Simulation summary

BEEF-vdW gives MnPdNi₃ in C2 a density of states within about 0.4 eV of the Fermi level of 1.108 states/eV per atom, a spin polarisation near the Fermi level of -42.48 % and a largest spin moment on one atom of 3.494 μB.

optB86b-vdW predicts that a substitutional W impurity at the Ti site (W_Ti) in MoSi2-type Ti₂Pd in I4/mmm (1 in every 18 substituted) has a density of states within about 0.4 eV of the Fermi level of 0.861 states/eV per atom.

r2SCAN gives a neutral Al monovacancy (V_Al) in Mn₂AlSi in P4/mmm (cell size N_atoms = 32) a density of states within about 0.4 eV of the Fermi level of 0.542 states/eV per atom, a spin polarisation near the Fermi level of -43.46 %, a net spin moment of the cell of 22.23 μB and a largest spin moment on one atom of 2.804 μB.

HSE06 predicts that CaY₈ in I4/mmm has a density of states within about 0.4 eV of the Fermi level of 1.454 states/eV per atom.